Calculated properties

When orthorhombic AlBAs2 in I212121 is calculated with HSE06@PBE, the calculated widest DOS gap near the Fermi level E_F is 1.500 eV and the calculated energy gap between occupied and unoccupied states is 1.500 eV.
When a neutral Si vacancy (site 3 of 4) in trigonal GeSi4C in P3m1 (24-atom cell) is calculated with PBEsol, the D(E) averaged from about 0.4 eV below to about 0.4 eV above E_F is 0.225 states/eV per atom.
When a freestanding sheet of monoclinic TaWS4 in Cm (1 layer) is calculated with PBE, the conduction band minimum below the vacuum level is 5.59 eV.
We ran PBEsol on NaBa2O6Cl in Fm-3m and found that its average volume per atom is 13.0 Å³ per atom.
We ran PBEsol on the (100) facet of monoclinic TiVGe2Si2 in C2 (8.3 Å film) and found that its D(E) averaged from about 0.2 eV below to about 0.2 eV above E_F is 0.651 states/eV per atom.
When a neutral Ga vacancy (site 1 of 2) in ScGa2Al3N6 in Cm (36-atom cell) is calculated with r²SCAN, the net μ_spin per cell is 3 Bohr magnetons and the maximum local spin moment is 0.518 Bohr magnetons.
We ran r²SCAN on a C substitutional on N (site 2 of 3) in hexagonal Ta4NbN5 in P-6m2 (20% C) and found that its D(E) averaged from about 0.4 eV below to about 0.4 eV above E_F is 0.260 states/eV per atom.
We ran r²SCAN on the (110) facet of cubic platinum (Pt) in Fm-3m (9.7 Å film) and found that its D(E) averaged from about 0.2 eV below to about 0.2 eV above E_F is 1.646 states/eV per atom.
When the (110) facet of rock-salt strontium sulfide in Fm-3m (8.5 Å film) is calculated with PBE, the conduction band minimum below the vacuum level is 1.99 eV.
When orthorhombic YThNi4B4C2 in Cmmm is calculated with PBEsol, the v_L (polycrystal) is 6.225 km s⁻¹, the isotropic aggregate V_S is 3.088 km s⁻¹ and the elastic-constant Debye temperature T_D is 465.1 K.
We ran PBE+D3(BJ) on Cu2WS2Se2 in P2 and found that its lowest ω_opt(Γ) (< 0 if imaginary) is 77.00 1/cm.
We ran PBEsol on the (001) surface of Ta2NbC3 in I4/mmm (20.2 Å film) and found that its vacuum work function is 3.90 eV.